HSE06 gives the V_Si-Li_i complex in Si-I (charge +1, spin 1, about Cs symmetry, nucleus: Si with 4 Si at 2.35 to 2.36 Å, 3.66 Å from the atom with the most spin, mean of 2 alike) (remark: the isotropic part lacks core polarization) a ²⁹Si isotropic hyperfine coupling constant of -9.09 MHz and an A_dip(²⁹Si) (A∥ = A_iso + 2A_dip) of -2.45 MHz.